- gas-phase dissociation TeCl(SMe)⁻ → Te(SMe) + Cl⁻: ωB97M-V//ωB97X-D3(BJ) (remark: not checked against measurements) D(0 K) 0.83 eV
- cleavage of free GeF$_2$(OH)$_2$⁺ into GeF$_2$(OH) and OH with the charge remaining on GeF$_2$(OH): ωB97M-V//ωB97X-D3(BJ) (remark: not checked against measurements) D(0 K) 1.62 eV